Within r2SCAN+rVV10, triclinic C14H16CuN4O5 (#2) is found to have a ΔH_f of -0.31 eV atom⁻¹.
monoclinic Li2CoF4 (#12) was studied in r2SCAN+U, where its ΔH_f equals -2.81 eV atom⁻¹.
Within DFT-r2SCAN, orthorhombic SrCr6Ge6 (#38) is found to have a ΔH_f of -0.10 eV atom⁻¹.
rhombohedral La8As3Te4Se (#166) was studied in r2SCAN+rVV10, where its ΔH_f equals -1.95 eV atom⁻¹.
trigonal Rb3BaMg2Cl9 (#164) was studied in r2SCAN+rVV10, where its ΔH_f equals -2.39 eV atom⁻¹.
Within r2SCAN+rVV10, rhombohedral Rb3Sc3ZrSe8 (#166) is found to have a ΔH_f of -1.83 eV atom⁻¹.
hexagonal Dy2RhSi3 (#194) was studied in DFT-r2SCAN, where its ΔH_f equals -1.01 eV atom⁻¹.
Within DFT-r2SCAN, rhombohedral LiTl3Zr3S8 (#166) is found to have a ΔH_f of -1.37 eV atom⁻¹.
Within DFT-r2SCAN, Ba2Mg15In2 (R-3m) is found to have a ΔH_f of -0.13 eV atom⁻¹.
Within r2SCAN+rVV10, BaSrNi3 (P3m1) is found to have a ΔH_f of -0.01 eV atom⁻¹.
trigonal NaCaBiF6 (#143) was studied in DFT-r2SCAN, where its ΔH_f equals -3.26 eV atom⁻¹.
hexagonal Ti6RuSn2 (#189) was studied in DFT-r2SCAN, where its ΔH_f equals -0.36 eV atom⁻¹.